Computed values

Task: estimate the rev-vdW-DF2 result for adsorbed HCOOH on Mo(110) with preadsorbed CO at 7.1 per nm² (1.12 nm² surface supercell).
Answer: smallest bond length between O of the adsorbate and Mo of the surface 2.09 angstrom, smallest bond length between C of the adsorbate and Mo of the surface 2.40 angstrom, d_max(O-C) within the adsorbate 1.44 angstrom, C–H bond length in the adsorbate 1.10 angstrom and O–H bond length in the adsorbate 1.00 angstrom